Simulation summary

r²SCAN+rVV10 with HSE06 band edges predicts that C2/c Y2SiO5(20-1) on C2/c Nb2O5(001) has a valence-band offset (Y₂SiO₅ minus Nb₂O₅) of 0.06 eV and a conduction-band offset (Y₂SiO₅ minus Nb₂O₅) of 2.51 eV. r²SCAN+rVV10 with HSE06 band edges predicts that a film of LaGa₂ (101̄1) on InP (110) (remark: this method failed a lab check: a barrier's change between two metals on one substrate) has an n-SBH of 0.03 eV and a p-SBH of 1.36 eV. r²SCAN+rVV10 gives SrO-terminated SrTiO₃ (001) (cubic perovskite structure) covered by Mo (110) (remark: this method failed a lab check: a work of adhesion's change between two substrates) an ideal work of separation of 1.04 J m-2, a work of adhesion (limited to the metal's work of cohesion) of 1.04 J m-2 and a wetting angle of 134 deg. r²SCAN+rVV10 with HSE06 band edges predicts that an AgBr (100)/AgAlS₂ (101) heterostructure has a valence-band offset (AgBr minus AgAlS₂) of -0.12 eV and a conduction-band offset (AgBr minus AgAlS₂) of -1.36 eV. r²SCAN+rVV10 with HSE06 band edges gives a film of Nb₃B₄ (001) on YF₃ (010) (remark: this method failed a lab check: a barrier's change between two metals on one substrate) an n-SBH of 2.77 eV and a p-SBH of 7.54 eV. r²SCAN+rVV10 gives the RbH (110)/HfS₃ (001) interface an ideal work of separation of 0.25 J m-2, a shortest nearest-neighbour distance across the interface of 3.30 Å and an interfacial dipole shift of -1.33 eV. r²SCAN+rVV10 predicts that F-43m BeTe(111)B on Pnma BaSi2O5(100) has an ideal work of separation of 0.91 J m-2, a shortest nearest-neighbour distance across the interface of 1.49 Å and an interfacial dipole shift of 3.23 eV. r²SCAN+rVV10 predicts that the V₅Si₃ (101)/BaAl₂O₄ (0001) interface has a shortest nearest-neighbour distance across the interface of 1.97 Å and an interfacial dipole shift of 0.85 eV. r²SCAN+rVV10 with HSE06 band edges predicts that a cubic GeTe (100)/KHgF₃ (100) heterostructure has a valence-band offset (GeTe minus KHgF₃) of 1.99 eV and a conduction-band offset (GeTe minus KHgF₃) of 0.11 eV. r²SCAN+rVV10 gives the V₂AlC (0001)/Cs₂PtC₂ (101̄0) interface (remark: this method failed a lab check: work of separation) an ideal work of separation of 0.42 J m-2. r²SCAN with HSE06 band edges gives V₅Si₃ deposited on AlGaAs₂ (110) (remark: this method failed its lab check) an n-SBH of 0.65 eV and a p-SBH of 1.09 eV. r²SCAN+rVV10 with HSE06 band edges predicts that a SrO₂ (001)/NaI (100) heterostructure has a valence-band offset (SrO₂ minus NaI) of -0.24 eV and a conduction-band offset (SrO₂ minus NaI) of -0.01 eV. r²SCAN with HSE06 band edges predicts that ErSi deposited on In₂AsP (001) (remark: this method failed a lab check: a barrier's change between two contacts on one III–V crystal; this method failed a lab check: a barrier's change between two nitrides or other such compounds on Si or Ge; 4f levels left out) has an n-SBH of -0.27 eV and a p-SBH of 1.02 eV. r²SCAN+rVV10 predicts that the Ba₃Nb₂O₈ (0001)/6H SiC (0001)B interface has an ideal work of separation of 1.89 J m-2 and a shortest nearest-neighbour distance across the interface of 1.66 Å. dielectric-dependent PBE0 predicts that amorphous Zr0.7Zn0.3O1.7 on 4H-SiC (remark: a learned potential made the glass) has a calculated band gap of the dielectric of 5.488 eV. r²SCAN+rVV10 predicts that the FePd (001)/SnF₃ (100) interface has a shortest nearest-neighbour distance across the interface of 2.01 Å and an interfacial dipole shift of -0.89 eV. r²SCAN+rVV10 with HSE06 band edges predicts that Fm-3m BaO(100) on Fm-3m ZrO2(110) has a valence-band offset (BaO minus ZrO₂) of 0.45 eV and a conduction-band offset (BaO minus ZrO₂) of -1.32 eV. r2SCAN gives largely disordered Ca3Hf on amorphous ZrO2 with 2 O/nm² between them (remark: a learned potential made the glass; this method failed its lab check) a Φm,eff of 3.541 eV. r²SCAN+rVV10 gives the HoS (100)/SrRuO₃ (010) interface an ideal work of separation of 4.87 J m-2, a shortest nearest-neighbour distance across the interface of 2.12 Å and a contact potential difference of -2.42 eV. r²SCAN+rVV10 gives the V₃B₄ (001)/SrTe (100) interface (remark: this method failed a lab check: work of separation) an ideal work of separation of 1.22 J m-2. r²SCAN+rVV10 gives the rhombohedral Ga₂O₃ (011̄2)/La₂SiO₅ (100) interface an ideal work of separation of 1.57 J m-2, a shortest nearest-neighbour distance across the interface of 1.91 Å and an interfacial dipole shift of 2.40 eV. r2SCAN gives YSi on CdZnTe2(001) an interfacial energy of -0.94 J m-2. dielectric-dependent PBE0 gives amorphous Hf0.8Ca0.2O1.8 on GaN (remark: a learned potential made the glass) a calculated band gap of the dielectric of 6.237 eV. HSE06+SOC predicts that the In₀.₄₃₇₅Ga₀.₅₆₂₅As₀.₀₆₂₅P₀.₉₃₇₅/Ga₀.₁₂₅Al₀.₈₇₅As interface, pseudomorphic on GaAs(001) has a conduction-band offset (Ga0.125Al0.875As minus In0.4375Ga0.5625As0.0625P0.9375) of 0.029 eV, a valence-band offset (In0.4375Ga0.5625As0.0625P0.9375 minus Ga0.125Al0.875As) of 0.055 eV, a calculated bandgap of In₀.₄₃₇₅Ga₀.₅₆₂₅As₀.₀₆₂₅P₀.₉₃₇₅ of 1.881 eV and a calculated bandgap of Ga0.125Al0.875As of 1.965 eV.